Task: estimate the r²SCAN result for S at the Σ13 (320)[001] STGB in fcc Cu (Γ = 1/0.69 atoms/nm²) (remark: not checked against measurements).
Answer: E(solute at its as-cleaved free-surface site) − E(solute on a substitutional site in bulk Cu) -2.50 eV

Task: estimate the r²SCAN result for Ru at the Cu(111)/TaN(0001) coincidence interface with Ta-terminated WC-type TaN (interfacial solute density of one atom per 0.66 nm², 4:3 surface cells in coincidence at 30°, TaN side strained by -0.6% and -0.6%) (remark: not checked against measurements; an idealized interface, with no sites tried inside the TaN; the host has moments that may be an artifact; the conductor would break within itself first).
Answer: E_seg^FS, solute from a bulk substitutional site in Cu to the TaN fracture surface (negative = binding) -1.44 eV

Task: estimate the r²SCAN result for Cl at the Cu/TiN coincidence phase boundary with (111) planes facing each other and Ti-terminated TiN (interfacial solute density of one atom per 0.66 nm², 4:3 surface cells in coincidence at 30°, TiN side strained by -2.4% and -2.4%) (remark: not checked against measurements; an idealized interface, with no sites tried inside the TiN; the conductor would break within itself first).
Answer: E_seg,FS (solute, bulk Cu substitutional site to Cu fracture surface, negative if bound) -3.82 eV